Calculations on melt-quenched amorphous In2O3-SiO2 (molar ratio 85.2:14.8) with r²SCAN+rVV10 (remark: a learned potential made the glass) yield a mean Born effective charge of indium of 3.25 e, a mean Born effective charge of oxygen of -2.11 e and a mean Born effective charge of silicon of 3.23 e.

With r²SCAN+rVV10, we obtain for amorphous Zn63In26Sn11 oxide (remark: a learned potential made the glass) a mean Born effective charge of indium of 3.21 e, a mean Born effective charge of oxygen of -2.11 e, a mean Born effective charge of tin of 3.94 e and a mean Born effective charge of zinc of 2.15 e.

Calculations on melt-quenched amorphous TiO2-Ta2O5-ZrO2 (molar ratio 57.5:14.9:27.6) with r²SCAN+rVV10 (remark: a learned potential made the glass) yield a mean Born effective charge of oxygen of -2.58 e, a mean Born effective charge of tantalum of 6.15 e, a mean Born effective charge of titanium of 5.09 e and a mean Born effective charge of zirconium of 5.49 e.

Calculations on melt-quenched amorphous SiO2-B2O3-P2O5 (molar ratio 73.4:20.3:6.3) with r²SCAN+rVV10 (remark: a learned potential made the glass; the cells have voids) yield a mean Born effective charge of boron of 2.26 e, a mean Born effective charge of oxygen of -1.56 e, a mean Born effective charge of phosphorus of 3.32 e and a mean Born effective charge of silicon of 3.26 e.

With r²SCAN+rVV10, we obtain for melt-quenched amorphous (Li2O)0.2(GeO2)0.8 (remark: a learned potential made the glass) a mean Born effective charge of germanium of 3.31 e, a mean Born effective charge of lithium of 1.10 e and a mean Born effective charge of oxygen of -1.71 e.

With r²SCAN+rVV10, we obtain for amorphous Si58Al33Ca9 oxide (remark: a learned potential made the glass) a mean Born effective charge of aluminum of 2.70 e, a mean Born effective charge of calcium of 2.33 e, a mean Born effective charge of oxygen of -1.68 e and a mean Born effective charge of silicon of 3.13 e.

Calculations on melt-quenched amorphous Al2O3-CaO-P2O5 (molar ratio 43.7:41.3:15.1) with r²SCAN+rVV10 (remark: a learned potential made the glass) yield a mean Born effective charge of aluminum of 2.65 e, a mean Born effective charge of calcium of 2.40 e, a mean Born effective charge of oxygen of -1.75 e and a mean Born effective charge of phosphorus of 3.43 e.

With r²SCAN+rVV10, we obtain for melt-quenched amorphous Al2O3-Y2O3-HfO2 (molar ratio 36.1:31.9:31.9) (remark: a learned potential made the glass) a mean Born effective charge of aluminum of 2.81 e, a mean Born effective charge of hafnium of 4.58 e, a mean Born effective charge of oxygen of -2.18 e and a mean Born effective charge of yttrium of 3.70 e.

With r²SCAN+rVV10, we obtain for amorphous Si41Na32Al27 oxide (remark: a learned potential made the glass) a mean Born effective charge of aluminum of 2.54 e, a mean Born effective charge of sodium of 1.09 e, a mean Born effective charge of oxygen of -1.62 e and a mean Born effective charge of silicon of 2.97 e.

With r²SCAN+rVV10, we obtain for melt-quenched amorphous SiO2-BaO-P2O5 (molar ratio 74.7:20:5.3) (remark: a learned potential made the glass) a mean Born effective charge of barium of 2.61 e, a mean Born effective charge of oxygen of -1.67 e, a mean Born effective charge of phosphorus of 3.32 e and a mean Born effective charge of silicon of 3.22 e.

Calculations on melt-quenched amorphous GeO2-doped SnO2 (23 mol% GeO2) with r²SCAN+rVV10 (remark: a learned potential made the glass) yield a mean Born effective charge of germanium of 3.65 e, a mean Born effective charge of oxygen of -2.02 e and a mean Born effective charge of tin of 4.14 e.

With r²SCAN+rVV10, we obtain for melt-quenched amorphous Ta2O5-HfO2 (molar ratio 88.7:11.3) (remark: a learned potential made the glass) a mean Born effective charge of hafnium of 5.22 e, a mean Born effective charge of oxygen of -2.49 e and a mean Born effective charge of tantalum of 6.20 e.